First-principles data

rev-vdW-DF2 gives Bi₂SbGaTe₆ in Cm, No. 8 (+0.75% biaxial strain parallel to (100)) an energy relative to the unstrained cell of 0.586 meV/atom and a mean in-plane stress, positive in tension of 0.403 GPa. rVV10 gives Ge₂As₂Te₅ in P3̄m1, No. 164 (+1.2% biaxial strain parallel to (0001)) an energy relative to the unstrained cell of 2.051 meV/atom and a mean in-plane stress, positive in tension of 0.925 GPa. DFT-r2SCAN gives SrCaTi₂O₆ in I4̄2m, No. 121 (under uniaxial strain of -1% in the [110] direction) an energy relative to the unstrained cell of 1.091 meV/atom and a uniaxial stress, positive in tension of -2.746 GPa. PET-OMAD-S (machine-learned potential) gives Ba₂ZrTiO₆ in P4mm, No. 99 (-1% biaxial strain parallel to (110)) an energy relative to the unstrained cell of 2.451 meV/atom and a mean in-plane stress, positive in tension of -2.903 GPa. optB88-vdW gives ordered In₀.₆Ga₀.₄As in I4̄m2, No. 119 (-1.5% biaxial strain parallel to (100)) an energy relative to the unstrained cell of 4.018 meV/atom and a mean in-plane stress, positive in tension of -1.611 GPa. PET-OMAD-S (machine-learned potential) gives TaNbCN in P4/mmm (+4.5% uniaxial strain along [001], other dimensions held) an energy relative to the unstrained cell of 33.88 meV/atom and a uniaxial stress, positive in tension of 20.32 GPa. MACE-MPA-0 (machine-learned potential) gives MnFeIn4O8 in F-43m (+1% biaxial strain in the (001) plane) (remark: not the ground state) an energy relative to the unstrained cell of 1.439 meV/atom and a mean in-plane stress, positive in tension of 1.657 GPa. DFT-r2SCAN gives ordered RuGe₀.₇₅Si₀.₂₅ in R3, No. 146 (+2% biaxial strain parallel to (0001)) an energy relative to the unstrained cell of 13.40 meV/atom and a mean in-plane stress, positive in tension of 7.619 GPa. DFT-r2SCAN predicts that GaAlSb2 in P-4m2 (-3% biaxial strain in the (001) plane) has an energy relative to the unstrained cell of 15.78 meV/atom and a mean in-plane stress, positive in tension of -2.990 GPa. MACE-MPA-0 (machine-learned potential) gives Pt₂Ni₂SiGe₃ in Pm, No. 6 (under uniaxial strain of +0.5% in the [001] direction) an energy relative to the unstrained cell of 0.106 meV/atom and a uniaxial stress, positive in tension of 0.473 GPa. DFT (LDA) gives BiNbBr₈ in C2/m, No. 12 (+1.5% biaxial strain in (001), no Poisson relaxation) an energy relative to the unstrained cell of 2.639 meV/atom and a mean in-plane stress, positive in tension of 0.948 GPa. GFN1-xTB (tight binding) predicts that ordered GaP₀.₄As₀.₆ in Imm2, No. 44 (under uniaxial strain of +1% in the [010] direction) has an energy relative to the unstrained cell of 0.643 meV/atom and a uniaxial stress, positive in tension of 0.877 GPa. DFT-PBEsol predicts that Ca₃PCl₃ in Pm3̄m, No. 221 (shear strain of +2.4% between the [110] and [001] directions) has an energy relative to the unstrained cell of 0.964 meV/atom and a shear stress of 0.508 GPa. DFT-PBE gives cubic CsHgCl₃ in Pm3̄m, No. 221 (under uniaxial strain of +1.5% in the [110] direction) an energy relative to the unstrained cell of 0.537 meV/atom and a uniaxial stress, positive in tension of 0.375 GPa. PET-OMat-S+D3(BJ) (machine-learned potential) gives Bi₂Al₄O₉ in Pbam, No. 55 (shear strain of +4.5% between the [001] and [010] directions) an energy relative to the unstrained cell of 6.242 meV/atom and a shear stress of 3.739 GPa. PET-OMat-S (machine-learned potential) predicts that TaNb3P4 in C2 (+3% biaxial strain in the (001) plane, other dimensions held) has an energy relative to the unstrained cell of 37.67 meV/atom and a mean in-plane stress, positive in tension of 11.67 GPa.